Simulation summary

1. rhombohedral RbMn2AlO6 [R-3, no. 148]: r2SCAN+rVV10 shear modulus 39 GPa, Young's modulus 100 GPa
2. AgAuS [Pnma]: r2SCAN+rVV10 shear modulus 12 GPa, Young's modulus 35 GPa
3. tetragonal Tl4CaTe3 [I4/mcm, no. 140]: r2SCAN+rVV10 shear modulus 17 GPa, Young's modulus 44 GPa
4. orthorhombic Na2O2 [Immm, no. 71]: PBE shear modulus 24 GPa, Young's modulus 61 GPa
5. BaPd2As2 [P4/mmm]: r2SCAN shear modulus 29 GPa, Young's modulus 76 GPa
6. tetragonal LiEu2Cd [I4/mmm, no. 139]: r2SCAN shear modulus 14.5 GPa, Young's modulus 36 GPa
7. tetragonal Ag2BaHg2O4 [P4/nbm, no. 125]: r2SCAN shear modulus 20 GPa, Young's modulus 54 GPa
8. Bi2HgSe4 [C2/m]: r2SCAN+rVV10 shear modulus 13 GPa, Young's modulus 34 GPa
9. PbMnO(BO3) [Pnma]: r2SCAN+U shear modulus 31 GPa, Young's modulus 81 GPa
10. rhombohedral Ta4W5Sn [R-3m, no. 166]: r2SCAN shear modulus 101 GPa, Young's modulus 266 GPa
11. V3Re2Os2Al [R-3m]: r2SCAN shear modulus 159 GPa, Young's modulus 405 GPa
12. monoclinic Tl2HfSe3 [P21/m, no. 11]: r2SCAN shear modulus 15 GPa, Young's modulus 39 GPa
13. cubic ordered Mg0.5Zn0.5Au [Fm-3m, no. 225]: PBE shear modulus 23 GPa, Young's modulus 64 GPa
14. BN [F-43m]: PBE shear modulus 380.8 GPa, Young's modulus 852 GPa; vs measured: shear modulus 409 GPa (cubic), Young's modulus 850 GPa (cubic, ceramic, 298 K)
15. triclinic NaCoGeO4 [P-1, no. 2], ISPIN = 1: r2SCAN shear modulus 66 GPa, Young's modulus 163 GPa
16. Ni2In-type FeNiGe: r2SCAN shear modulus 51 GPa, Young's modulus 140 GPa